Computed values

Q: What does DFT (PBEsol) give for zirconium displaced off-center from the copper lattice site in CuAl2 (copper dialuminide) in I4/mcm (remark: not checked against measurements; a host atom left its site as it relaxed; may depend on the cell's size)?
A: The formation energy relative to the most stable Zr site in the extreme Cu-rich limit, where a native defect has zero formation energy is 2.79 eV, the formation energy relative to the most stable Zr site in the extreme Al-rich limit, where a native defect has zero formation energy is 1.45 eV and the defect formation energy relative to the lowest-energy Zr site, with chemical potentials halfway between their extremes is 2.12 eV.